{"compound": "Co2HfY", "space_group": "P4/mmm, No. 123", "method": "r²SCAN", "mean Bader basin volume (Y) [Å³]": 15.4, "mean Bader basin volume (Hf) [Å³]": 14.4, "mean Bader basin volume (Co) [Å³]": 20.0}
{"compound": "Be2Pd3Ti", "space_group": "P4/mmm, No. 123", "method": "r²SCAN", "mean Bader basin volume (Ti) [Å³]": 10.7, "mean Bader basin volume (Pd) [Å³]": 19.8, "mean Bader basin volume (Be) [Å³]": 2.5}
{"compound": "C2H9FeNO7P2", "space_group": "P-1, No. 2", "method": "r2SCAN+U+rVV10", "mean Bader basin volume (N) [Å³]": 15.7, "mean Bader basin volume (H) [Å³]": 3.5, "mean Bader basin volume (Fe) [Å³]": 10.0, "mean Bader basin volume (C) [Å³]": 9.3, "mean Bader basin volume (P) [Å³]": 3.5, "mean Bader basin volume (O) [Å³]": 15.9}
{"compound": "Ga3Zn4Sr2Si", "space_group": "P-4m2, No. 115", "method": "r²SCAN", "mean Bader basin volume (Sr) [Å³]": 18.8, "mean Bader basin volume (Zn) [Å³]": 18.4, "mean Bader basin volume (Ga) [Å³]": 21.6, "mean Bader basin volume (Si) [Å³]": 22.7}